| Crystal | Symmetry | Case | Theory | Surface energy σ [J/m2] |
|---|---|---|---|---|
| orthorhombic Sc2InN3 | Immm, #71 | (001) surface, t_film = 4.8 Å | DFT (PBEsol) | 3.10 |